Computed values

Compound  Space group  Case  Theory  Remark  E − E(most stable mid-terrace site) [eV]
Ru  P63/mmc  adsorbed atomic Si on the (0001) surface, unreconstructed, with the A step (close-packed, with a square microfacet), on the vicinal (01-19) surface with terraces 10.5 Å wide on average, between A and B steps in turn, one Si per 8.1 Å of step, with Si in the terrace's middle, in an fcc hollow, bonded to 3 Ru of the terrace  DFT-PBEsol  not checked against measurements; on a coarse k-mesh; may be a saddle  0.32